Task: estimate the DFT (r2SCAN) result for Ti4O3N2 [P3].
Answer: net magnetic moment μ 0.01 μB/atom

Task: estimate the DFT (r2SCAN) result for W3Re2B4C3 [P3m1].
Answer: modulus of rigidity (G) 294.2 GPa and modulus of elasticity in tension 701 GPa

Q: What does DFT (r2SCAN) give for YNiZn4 [P-6m2]?
A: The bulk modulus K is 105 GPa.

Task: estimate the AFQMC on the volume (against r²SCAN+rVV10) result for Cs2Te [Fm-3m].
Answer: AFQMC volume correction -0.3 %

Q: What does r²SCAN+DMFT at 600 K, paramagnetic give for Zr2Mn3Ge [P6_3/mmc] (double counting: following, kelvin: 600)?
A: The DMFT bandgap Eg in the PM phase is 0.0 eV and the largest instantaneous local magnetic moment along one axis from DMFT is 2.55 Bohr magnetons.

Q: What does HSE06 fit to orders give for CrMoF6 [R-3] (transition: Curie)?
A: The mean-field TC from exchange constants fitted to HSE06 energies of magnetic configurations is 48 K, the HSE06 Weiss constant from a fit to ordered spin states is -44 K and the spin-wave bandwidth (HSE06, total-energy mapping) is 9 meV.

Q: What does hybrid DFT (HSE06) give for NaCaOsReO6 [P2_1]?
A: The formation energy is -1.73 eV/atom.

Q: What does DFT (r2SCAN) give for BeBH4 [C2/m]?
A: The bulk modulus K is 13 GPa.

Q: What does DFT (r2SCAN) give for half-Heusler TiPdSb?
A: The formation energy is -0.56 eV/atom.

Q: What does DFT (r2SCAN) give for Hf3WN6 [P1]?
A: The V/N is 12.3 Å3/atom.

Task: estimate the DFT (r2SCAN) result for the (10-11) facet of FeCoAl3 [P3m1].
Answer: γ_surf 1.80 J m-2

Q: What does r²SCAN+DMFT at 600 K with a fixed double counting, paramagnetic give for Ti7FeC6N2 [Fm-3m] (double counting: fixed, bands: r2scan, kelvin: 600)?
A: The DMFT bandgap Eg in the PM phase is 0.0 eV, the m*/m_band (DMFT) is 1.18, the Sommerfeld parameter γ per f.u. in dynamical mean-field theory (DMFT) is 6.3 mJ/(mol K²), the largest long-lived local moment along one axis in paramagnetic DMFT is 0.23 Bohr magnetons and the largest instantaneous local magnetic moment along one axis from DMFT is 1.65 Bohr magnetons.

Task: estimate the DFT (r2SCAN) result for Al4CON2 [Pmn21].
Answer: formation energy -1.52 eV/atom

Task: estimate the r²SCAN+U result for ZnFe4SiO8 [Imm2].
Answer: net magnetic moment μ 0.00 μB/atom

Task: estimate the DFT (r2SCAN) result for Mn2NiCu2Al [C2/m].
Answer: largest local moment 4.04 Bohr magnetons, magnetic polarization J 0.00 T, modulus of the electron spin polarization P(EF) 0.00 % and energy by which FM order is favored over the best competing order -124 meV per magnetic atom

Task: estimate the DFT (r2SCAN) result for Cu2Ge2O5 [P2/m].
Answer: V/N 10.5 Å3/atom

Q: What does the learned potential PET-MAD, at its own relaxed structure and not DFT's give for BiGaCO5 [P2_1/c]?
A: The volume V after geometry optimisation with a machine-learned force field is 11.67 Å3/atom, the MLIP formation energy (MLIP-relaxed structures) is -1.626 eV/atom and the energy relative to competing phases from a machine-learning potential at its own optimized geometries is 15 meV atom⁻¹.

Q: What does vdW-DF3-opt2 give for MgAl2SbAsSe4 [R-3m]?
A: The formation energy is -0.74 eV/atom.

Task: estimate the DFT (r2SCAN) result for the (110) surface of VMn3C [P4/mmm].
Answer: γ_surf 1.89 J m-2

Q: What does DFT (r2SCAN) give for CuAlSn2As4 [I-4]?
A: The formation energy is -0.23 eV/atom.

Task: estimate the r²SCAN+rVV10 result for the (010) facet of InSbSe [Pm] (remark: perhaps lowered by a distortion).
Answer: γ_surf 0.70 J m-2

Task: estimate the DFT (r2SCAN) result for Ba2SmMgN3 [C2/m].
Answer: calculated density 5.58 g/cm³ and formation energy ΔEcp relative to the most competing phases 73 meV atom⁻¹

Task: estimate the hybrid DFT (HSE06) result for Mg2CoO4 [Fd-3m].
Answer: calculated minimum direct band gap 2.58 eV

Task: estimate the r²SCAN+U result for Li2Cu2O3 [C2].
Answer: calculated density 4.66 g/cm³, formation energy ΔEcp relative to the most competing phases 42 meV atom⁻¹ and N(EF) 0.05 per eV per atom

Q: What does r²SCAN+U give for MgMn2MoO6 [R-3]?
A: The largest local moment is 4.13 Bohr magnetons, the magnetic polarization J is 0.00 T and the energy by which FM order is favored over the best competing order is -16 meV per magnetic atom.

Task: estimate the DFT (r2SCAN) result for Sc3Co3GaGe2 [P-62m].
Answer: bulk modulus K 113 GPa

Q: What does r²SCAN+U give for FeSbO4 [Pnc2]?
A: The formation energy is -1.68 eV/atom.

Task: estimate the r²SCAN+rVV10 result for SnSb2Te4 [R-3m].
Answer: modulus of rigidity (G) 23 GPa and modulus of elasticity in tension 55 GPa

Q: What does DFT (r2SCAN) give for the (103) facet of LuCo [I4_1/amd]?
A: The electron work function is 3.34 eV.

Task: estimate the r²SCAN+rVV10 result for BiInNbTe5 [P1].
Answer: V/N 33.0 Å3/atom

Task: estimate the r²SCAN+DMFT at 600 K with a fixed double counting, paramagnetic result for SrPdSi [P213].
Answer: DMFT bandgap Eg in the PM phase 0.0 eV, m*/m_band (DMFT) 1.00, Sommerfeld parameter γ per f.u. in dynamical mean-field theory (DMFT) 1.4 mJ/(mol K²), largest instantaneous local magnetic moment along one axis from DMFT 0.63 Bohr magnetons and largest long-lived local moment along one axis in paramagnetic DMFT 0.01 Bohr magnetons

Q: What does DFT (r2SCAN) give for the (310) surface of Mn2Be [I4/mcm]?
A: The γ_surf is 2.12 J m-2.